Calculated properties

Within PET-OMAD-S (machine-learned potential), the (010) surface of Ta2O5 (space group Pmmn) (13.1 Å film) (remark: doubtful) is found to have a surface energy per unit area of 0.77 J/m2.
Within r²SCAN, the (100) surface of TaAsP (space group C2/m) (8.0 Å film) (remark: doubtful: it includes the strain energy of another functional's geometry) is found to have a surface energy per unit area of 1.45 J/m2.
hexagonal Sr$_{3}$CrN$_{3}$ (0001) (space group P6$_{3}$/m, #176) (thickness t = 13.1 Å) was studied in GGA-PBEsol (remark: doubtful: it includes the strain energy of another functional's geometry), where its surface energy per unit area equals 0.72 J/m2.
monoclinic PtNiAl$_{2}$ (100) (space group P2$_{1}$, #4) (thickness t = 14.2 Å) was studied in MACE-MPA-0 (machine-learned potential), where its surface energy per unit area equals 1.44 J/m2.
Within GGA-PBEsol, orthorhombic GeSi$_{2}$C$_{2}$Sn (100) (space group Imm2, #44) (thickness t = 9.3 Å) is found to have a surface energy per unit area of 1.68 J/m2.
Within MS2, the (110) surface of Al2Cu (space group Pmmm) (4.3 Å film) (remark: doubtful: it includes the strain energy of another functional's geometry) is found to have a surface energy per unit area of 1.11 J/m2.
Within MACE-MPA-0 (machine-learned potential), rhombohedral MgZnO$_{2}$ (11$\bar{2}$0) (space group R3m, #160) (thickness t = 8.2 Å) is found to have a surface energy per unit area of 1.15 J/m2.
Within PET-MAD-S 1.6 (machine-learned potential), tetragonal Cd$_{4}$HgTe$_{5}$ (100) (space group I$\bar{4}$, #82) (thickness t = 5.1 Å) is found to have a surface energy per unit area of 0.40 J/m2.
Within GGA-PBEsol, tetragonal TiCrN$_{2}$ (110) (space group P4/mmm, #123) (thickness t = 6.2 Å) is found to have a surface energy per unit area of 1.39 J/m2.
tetragonal Sc$_{4}$InN$_{5}$ (100) (space group I4/m, #87) (thickness t = 3.6 Å) was studied in GGA-PBE, where its surface energy per unit area equals 1.31 J/m2.
Within GGA-PBEsol, the (110) surface of L10 PtNi (space group P4/mmm) (5.7 Å film) is found to have a surface energy per unit area of 2.48 J/m2.
Within LDA, α-quartz germanium oxide (0001) (space group P3$_{2}$21, #154) (thickness t = 9.4 Å) is found to have a surface energy per unit area of 1.15 J/m2.
The (010) surface of IrPd2 (space group Cmmm) (5.8 Å film) was studied in GGA-PBE, where its surface energy per unit area equals 2.40 J/m2.
beta-InGaO$_{3}$ (001) (thickness t = 17.7 Å) was studied in rev-vdW-DF2 (remark: doubtful: it includes the strain energy of another functional's geometry), where its surface energy per unit area equals 1.56 J/m2.
The (110) surface of CoNi2Si6 (space group Immm) (6.2 Å film) was studied in LDA (remark: doubtful: it includes the strain energy of another functional's geometry), where its surface energy per unit area equals 1.48 J/m2.
Within LDA, the (100) surface of PtNiGeSi (space group Pmn21) (3.5 Å film) (remark: doubtful: it includes the strain energy of another functional's geometry) is found to have a surface energy per unit area of 1.66 J/m2.
Within LDA, the (11-20) surface of ZnSiN2 (space group R3m) (9.2 Å film) (remark: doubtful: it includes the strain energy of another functional's geometry) is found to have a surface energy per unit area of 1.61 J/m2.
wurtzite aluminium arsenide (10$\bar{1}$0) (space group P6$_{3}$mc, #186) (thickness t = 17.4 Å) was studied in GGA-PBEsol, where its surface energy per unit area equals 0.71 J/m2.
Within PET-MAD-S 1.6 (machine-learned potential), 2H-elemental silver (0001) (thickness t = 12.0 Å) is found to have a surface energy per unit area of 0.90 J/m2. Measurements on Ag (Fm-3m) find a mean surface energy of 1.14 J/m² (crystal-vapour).
orthorhombic WTiO$_{4}$ (100) (space group Cmmm, #65) (thickness t = 6.7 Å) was studied in PET-OMAD-S (machine-learned potential), where its surface energy per unit area equals 1.04 J/m2.
Within r²SCAN, monoclinic WTi$_{5}$C$_{6}$ (100) (space group C2/m, #12) (thickness t = 19.2 Å) (remark: doubtful: it includes the strain energy of another functional's geometry) is found to have a surface energy per unit area of 1.73 J/m2.
rhombohedral Li$_{2}$GeWO$_{6}$ (11$\bar{2}$0) (space group R$\bar{3}$, #148) (thickness t = 7.6 Å) was studied in PET-OMAD-S (machine-learned potential), where its surface energy per unit area equals 1.17 J/m2.
trigonal TiTa$_{2}$ (0001) (space group P$\bar{3}$m1, #164) (thickness t = 11.3 Å) was studied in GGA-PBE (remark: doubtful: it includes the strain energy of another functional's geometry), where its surface energy per unit area equals 2.66 J/m2.
Within GGA-PBE, the (110) surface plane of sinoite (disilicon dinitride oxide) (thickness t = 9.4 Å) is found to have a surface energy per unit area of 1.81 J/m2.